{"compound": "tetragonal O3PbTi", "system": "point defect Co(Pb)", "method": "r2SCAN", "Q_Bader(Co), q = +1 [e]": 1.44}